Simulation summary

monoclinic (P21/c) Hf0.5Zr0.5O2 with Ge on 6.25% of the cation sites, clamped to the polar phase's (001) plane at -1% biaxial strain, in its own lowest orientation, one quasi-random Hf15Zr15Ge2O64 cell by r2SCAN+rVV10 => effective coordination number of Ge 5.7, mean interatomic distance from Ge to its bonded neighbors 1.927 Å, effective coordination number of Hf 6.6, mean interatomic distance from Hf to its bonded neighbors 2.120 Å, effective coordination number of Zr 6.6, mean interatomic distance from Zr to its bonded neighbors 2.128 Å
polar orthorhombic (Pca21) ZrO2 with Ge on 6.25% of the cation sites, clamped to the polar phase's (111) plane at +2% biaxial strain, in its own lowest orientation, one quasi-random Zr30Ge2O64 cell by r2SCAN+rVV10 (remark: the best-oriented polar phase is strongly distorted) => effective coordination number of Ge 5.5, mean interatomic distance from Ge to its bonded neighbors 1.915 Å, effective coordination number of Zr 6.3, mean interatomic distance from Zr to its bonded neighbors 2.136 Å, effective coordination number of O 3.1, mean interatomic distance from O to its bonded neighbors 2.116 Å
tetragonal P42/nmc Hf0.5Zr0.5O2 with Ge and Ti substituting 3.12% and 3.12% of the cations, respectively, zero external stress, random alloy modelled by one Hf15Zr15GeTiO64 SQS by r2SCAN+rVV10 => effective coordination number of Ge 4.0, mean interatomic distance from Ge to its bonded neighbors 1.789 Å, effective coordination number of Hf 6.4, mean interatomic distance from Hf to its bonded neighbors 2.127 Å, effective coordination number of Zr 6.6, mean interatomic distance from Zr to its bonded neighbors 2.144 Å